Computed values

Within DFT-HSE06, Lu on the Ba site in NiAs-type BaO (P6$_{3}$/mmc, no. 194) (6.25% Lu-doped) (remark: doubtful: the k-mesh, or the interpolation on it, may be too coarse) is found to have a calculated widest gap near the Fermi level of 3.747 eV, a net spin moment of the cell of 0.000 μB and a largest spin moment on one atom of 0.000 μB. In the lab, undoped BaO (NaCl structure, Fm-3m) shows a band gap of 3.98 eV (2 K, direct, at X).